With hybrid DFT (HSE06), we obtain for S on N's site next to a vacancy of N in BN [F-43m] (charge +1, spin 1/2, about Cs symmetry, nucleus: B with 2 N at 1.55 Å, 1 S at 1.87 Å and 1 B at 2.00 Å, 2.66 Å from the atom with the most spin) (remark: a lower, rearranged state exists) a nuclear quadrupole coupling constant of ¹¹B of 1.54 MHz, an asymmetry of the EFG tensor of 0.47, a Voronoi spin population of the atom of 0.124 electrons, a PAW-sphere s spin population of the atom of 0.025 electrons and a site-projected net spin of p character (PAW sphere) of 0.057 electrons.